r²SCAN predicts that the (061) surface of Pd3Pb3Bi4 in Cmcm (slab: large) has an adsorption energy of H by r2SCAN of 0.34 eV, an adsorption energy of CO by r2SCAN of -0.69 eV and an adsorption energy of H less that of CO by r2SCAN of 1.02 eV.
r²SCAN gives the (0001) surface of Ta3Ga2N2 in P-6m2 (slab: large) an adsorption energy of H by r2SCAN of -0.36 eV.
r²SCAN gives cubic Zn3Ni2Si(1 0 0) surface in Fd-3m, no. 227 (slab: large) an adsorption energy of H by r2SCAN of -0.53 eV, an adsorption energy of S by r2SCAN of -1.44 eV and an adsorption energy of H less that of S by r2SCAN of 0.91 eV.
r²SCAN gives tetragonal Nb3Ta2BaRbO9(0 0 1) surface in P4mm, no. 99 (slab: large) an adsorption energy of H by r2SCAN of -0.39 eV, an adsorption energy of S by r2SCAN of -1.53 eV and an adsorption energy of H less that of S by r2SCAN of 1.14 eV.
r²SCAN gives monoclinic TaTi5C3(0 1 0) surface in C2/m, no. 12 an adsorption energy of H by r2SCAN of -1.22 eV.
r²SCAN predicts that the (0001) surface of Ir5Pt2 in R-3m has an adsorption energy of H by r2SCAN of -0.41 eV.
r²SCAN gives Cu11O3 in C2/c an adsorption energy of H by r2SCAN of -1.31 eV.
r²SCAN gives the (001) surface of CaYNi4Si4 in P4/mmm an adsorption energy of H by r2SCAN of -0.42 eV, an adsorption energy of N by r2SCAN of -1.33 eV and an adsorption energy of H less that of N by r2SCAN of 0.91 eV.
r²SCAN predicts that the (100) surface of B20 PtAl in P213 (slab: large) has an adsorption energy of H by r2SCAN of -0.26 eV, an adsorption energy of CO by r2SCAN of -1.41 eV and an adsorption energy of H less that of CO by r2SCAN of 1.15 eV.
r²SCAN predicts that orthorhombic IrPd2SbTe2(0 0 1) surface in Pnma, no. 62 (slab: large) has an adsorption energy of H by r2SCAN of -0.44 eV, an adsorption energy of S by r2SCAN of -0.01 eV and an adsorption energy of H less that of S by r2SCAN of -0.43 eV.
r²SCAN gives the (0001) surface of HfPt6Sn in R-3m (slab: large) an adsorption energy of H by r2SCAN of -0.51 eV, an adsorption energy of OH by r2SCAN of 0.38 eV and an adsorption energy of H less that of OH by r2SCAN of -0.88 eV.
r²SCAN predicts that rhombohedral InAgS2(01-12) surface in R-3m, no. 166 (slab: large) has an adsorption energy of H by r2SCAN of 1.01 eV, an adsorption energy of OOH by r2SCAN of 4.36 eV and an adsorption energy of H less that of OOH by r2SCAN of -3.35 eV.
r²SCAN predicts that hexagonal Ni5Ca(0001) surface in P6/mmm, no. 191 has an adsorption energy of H by r2SCAN of -0.93 eV, an adsorption energy of S by r2SCAN of -2.73 eV and an adsorption energy of H less that of S by r2SCAN of 1.80 eV.
r²SCAN gives rhombohedral Pt23Ti3Mg2(0001) surface in R-3m, no. 166 (slab: large) an adsorption energy of H by r2SCAN of -0.46 eV, an adsorption energy of OH by r2SCAN of 0.84 eV and an adsorption energy of H less that of OH by r2SCAN of -1.30 eV.
r²SCAN predicts that the (001) surface of ScAg3Hg2 in C2/m (slab: large) has an adsorption energy of H by r2SCAN of 0.27 eV, an adsorption energy of CO by r2SCAN of -0.98 eV and an adsorption energy of H less that of CO by r2SCAN of 1.25 eV.
r²SCAN gives orthorhombic V2TiC(0 2 1) surface in Cmcm, no. 63 an adsorption energy of H by r2SCAN of -1.39 eV.
r²SCAN predicts that rhombohedral Sn2Ga4Cu3Ni8Ge2(0001) surface in R-3m, no. 166 has an adsorption energy of H by r2SCAN of 0.06 eV, an adsorption energy of CH3 by r2SCAN of 0.60 eV and an adsorption energy of H less that of CH3 by r2SCAN of -0.54 eV.
r²SCAN predicts that ScWC2 in Pnma has an adsorption energy of H by r2SCAN of -0.70 eV.
r²SCAN predicts that tetragonal Ga2Fe3Li3Se8(1 0 2) surface in P-4, no. 81 (slab: large) has an adsorption energy of H by r2SCAN of 0.61 eV, an adsorption energy of CO by r2SCAN of -0.25 eV and an adsorption energy of H less that of CO by r2SCAN of 0.86 eV.
r²SCAN gives hexagonal Zr6In2P3Se6(0001) surface in P63/m, no. 176 (slab: large) an adsorption energy of H by r2SCAN of 0.83 eV.
r²SCAN gives the (001) surface of Fe3Te4 in C2/m an adsorption energy of H by r2SCAN of 0.65 eV.
r²SCAN predicts that the (010) surface of Ti8Ir4PtAu3Zn2 in Amm2 has an adsorption energy of H by r2SCAN of -0.92 eV, an adsorption energy of OH by r2SCAN of -2.45 eV and an adsorption energy of H less that of OH by r2SCAN of 1.53 eV.
r²SCAN predicts that monoclinic Nb2Ta7Te(1 0 0) surface in P21/c, no. 14 (slab: large) has an adsorption energy of H by r2SCAN of -0.59 eV, an adsorption energy of Cl by r2SCAN of -1.05 eV and an adsorption energy of H less that of Cl by r2SCAN of 0.45 eV.
r²SCAN predicts that trigonal AlGaZnNi3 in P3m1, no. 156 (slab: large) has an adsorption energy of H by r2SCAN of -0.56 eV, an adsorption energy of CH3 by r2SCAN of 0.71 eV and an adsorption energy of H less that of CH3 by r2SCAN of -1.28 eV.
r²SCAN gives rhombohedral GaNi2Si3(0001) surface in R-3m, no. 166 (slab: large) an adsorption energy of H by r2SCAN of -0.13 eV, an adsorption energy of CO by r2SCAN of -0.56 eV and an adsorption energy of H less that of CO by r2SCAN of 0.44 eV.
r²SCAN predicts that hexagonal Ta3TiS6(0001) surface in P6322, no. 182 (slab: large) has an adsorption energy of H by r2SCAN of -0.55 eV, an adsorption energy of OH by r2SCAN of -2.40 eV and an adsorption energy of H less that of OH by r2SCAN of 1.85 eV.
r²SCAN predicts that tetragonal Al3Ga2Rh4(0 0 1) surface in I4/mmm, no. 139 (slab: large) has an adsorption energy of H by r2SCAN of -0.78 eV.
r²SCAN gives trigonal ZrHfN(10-11) surface in P3m1, no. 156 an adsorption energy of H by r2SCAN of -1.49 eV.
r²SCAN predicts that rhombohedral Zr4Mg3N7(0001) surface in R3m, no. 160 has an adsorption energy of H by r2SCAN of -0.71 eV.
r²SCAN gives hexagonal HgAu7 in P-6m2, no. 187 an adsorption energy of H by r2SCAN of 0.10 eV, an adsorption energy of O by r2SCAN of 2.20 eV and an adsorption energy of H less that of O by r2SCAN of -2.10 eV.
r²SCAN gives trigonal Bi2Ir(0001) surface in P31m, no. 157 (slab: large) an adsorption energy of H by r2SCAN of -0.03 eV, an adsorption energy of CO by r2SCAN of -0.33 eV and an adsorption energy of H less that of CO by r2SCAN of 0.30 eV.
r²SCAN predicts that tetragonal BeCuTe2(1 0 0) surface in P-4m2, no. 115 has an adsorption energy of H by r2SCAN of 0.01 eV, an adsorption energy of CO by r2SCAN of -0.82 eV and an adsorption energy of H less that of CO by r2SCAN of 0.83 eV.